Calculated properties

Crystal, Case, Functional, Remark, Result
GaF3(01-12) at its fivefold site, "reaction GaH* + F* + SiH4(g) → GaH2* + SiH3F(g) at a top Ga atom (originally bonded to 5 F), 2.01 nm² cell", r²SCAN+rVV10, not checked against measurements; a state may be metastable, reaction energy of the ligand's uptake 0.25 eV
CH2 adsorbed on Mo(110) precovered with 1.7 PhEt per nm², "1.75 nm² cell, PhEt: ethylbenzene", rev-vdW-DF2, this method missed its lab check on clean surfaces; the search may have missed a lower arrangement of the layer, formation energy (against CH4(g) and H2(g)) 0.23 eV
"In-Ga-Zn oxide (amorphous, 2:3:1 metal atomic ratio)", "Ga atom (bonded to 4 O; to 5 O without the defect; 3.79 Å from the defect) at an O vacancy holding one H (charge -1; as H on metal; the missing O was bonded to 1 In, 1 Ga and 2 Zn; nearest metals Zn at 1.8 Å, Zn at 1.9 Å, Ga at 2.1 Å, In at 2.4 Å and In at 3.4 Å)", HSE06 on r²SCAN geometries, "such values missed their lab check; a learned potential made the glass; metals trap two of the electrons, and in HSE06 such forms are almost never as stable as charge +1", quadrupole coupling C_Q of ⁷¹Ga -6.2 MHz
a-SiO2 with 4.1 F/nm², "ligand transfer F* + B(CH3)3 → CH3* + BF(CH3)2, which hands CH3 to a top Si atom (originally bonded to 3 O and 1 F), cell area 1.45 nm²", ωB97M-V//r²SCAN+rVV10, "not checked against measurements; one patch of a glass that a learned potential made; the surface is metastable, as it has a lower form", "adsorption energy before reaction (negative if bound) -0.50 eV; reaction energy (from the separated reactants to the separated products) -0.21 eV; reaction energy (from the separated reactants to the adsorbed products, before desorption) -0.70 eV; desorption energy of the gaseous product 0.49 eV"